At the transition-state theory with Eckart tunneling on ωB97M-V//ωB97X-D3(BJ) level, the gas-phase conversion of TiCl4 to Ti(SiHCl2)Cl3 via silylation by SiH2Cl2 with release of HCl (remark: not checked against measurements) shows a common logarithm of the limiting high-pressure reaction probability per collision at 100 °C of -32.2, a common logarithm of the limiting high-pressure reaction probability per collision at 200 °C of -26.4, a common logarithm of the limiting high-pressure reaction probability per collision at 300 °C of -22.5 and a common logarithm of the limiting high-pressure reaction probability per collision at 400 °C of -19.9.